Calculated properties

[HSE06 (relaxed in HSE06)] self-trapped-hole peroxide state (q = +2) in amorphous InGaZnO4 quenched at 3 K/ps, on atoms no more than a few Å from an O site at the VB top that originally had one Zn–O bond of 1.86 Å and In–O bonds of 2.03 and 2.10 Å (remark: a learned potential made the glass; not checked against measurements, and a related check on crystals missed; one site in one model): effective correlation energy U = -1.11 eV